Simulation summary

Calculations on Cl(i) migration in AlIr [Pm-3m, cubic] (highest-energy TS for 3D migration, Cl coordination: 4 Al + 2 Ir) with r2SCAN (remark: the real crystal is probably full of vacancies, unlike this ideal one) yield a ħω of Cl (softer of two modes perpendicular to the path, fixed host) of 51 meV and an upper local-mode energy ħω_⊥ of chlorine transverse to the path (frozen host) of 69 meV.